DFT results

Within r²SCAN, an In atom (with a share of the trapped electrons; neighbours O at 2.07, 2.22 and 2.26 Å; nearest metal In at 2.81 Å; 4.02 Å from the defect) at an O vacancy holding one H (charge -1; as H on metal; the missing O was bonded to 2 Ga and 1 Zn; nearest metals Ga at 1.8 Å, Zn at 2.0 Å, Ga at 2.8 Å, Zn at 3.1 Å and Zn at 3.6 Å) in a-InGaZnO4 (low density, 5.24 g/cc) (remark: such values missed their lab check, which had only other elements; a learned potential made the glass; it may ionize in a larger cell; metals trap two of the electrons, and in HSE06 such forms are almost never as stable as charge +1) is found to have a quadrupole coupling C_Q of ¹¹⁵In of -338 MHz and a field-gradient asymmetry η of 0.32.